First-principles data

NaBiS2 (C2/m)
functional: PET-OMAD-S (machine-learned potential)
configurational energy (Fdd2 ordering taken as zero): -20.11 meV per atom

AlIn (P4/mmm, #123)
functional: DFT (PBE)
cell parameter a: 3.262 Å
unit-cell edge length c: 4.169 Å
ρ_calc: 5.307 g/cm^3
average distance from each atom to its closest neighbor: 3.109 Å

MoNb3S8 (Pmm2, #25), under uniaxial strain of +2% in the [001] direction
functional: rev-vdW-DF2
remark: doubtful
electronic density of states near the Fermi level (within about 0.4 eV): 0.575 states/eV per atom

α-quartz SiO2 (P3221), -1.2% biaxial strain in the (0001) plane
functional: PET-MAD-S 1.6 (machine-learned potential)
E_strained − E_unstrained: 1.053 meV per atom
average in-plane stress (tensile positive): -1.118 GPa